Calculated properties

When BaSr2Cd2O5 (C2/m) is calculated with HSE (remark: doubtful), the hole effective mass mh* harmonically averaged over directions is 1.530 m_0.

We ran r2SCAN+D3(BJ)-ATM on Cs2KLa3Te3Se3 (P1) and found that its hole effective mass mh* harmonically averaged over directions is 0.709 m_0.

We ran r²SCAN on HgZn3S2Se2 (Amm2) and found that its hole effective mass mh* harmonically averaged over directions is 0.283 m_0.

When SrCaAuP (F-43m) is calculated with r²SCAN, the hole effective mass mh* harmonically averaged over directions is 0.160 m_0, the VRH shear modulus G is 27.03 GPa, the aggregate Young's modulus Y (VRH) is 69.44 GPa, the elastic tensor component C11 is 122.1 GPa and the elastic tensor component C12 is 19.51 GPa.

We ran r²SCAN on Fr2NaGaCl5F (I4mm) and found that its hole effective mass mh* harmonically averaged over directions is 1.482 m_0 and its highest Gamma-point phonon wavenumber of the calculated cell is 452.3 cm^-1.

We ran optB88-vdW on SrAuSF (P4/nmm) and found that its hole effective mass mh* harmonically averaged over directions is 0.661 m_0.

We ran GGA-PBEsol on MgCd2ZnO4 (Imma) and found that its hole effective mass mh* harmonically averaged over directions is 0.751 m_0, its VRH shear modulus G is 59.70 GPa, its aggregate Young's modulus Y (VRH) is 158.8 GPa, its Voigt-Reuss-Hill Poisson ratio ν_VRH is 0.330 and its longitudinal sound speed in the polycrystalline material is 5.795 km/s.

We ran r²SCAN on Na2YLiI5Br (P1) (remark: doubtful) and found that its hole effective mass mh* harmonically averaged over directions is 1.017 m_0.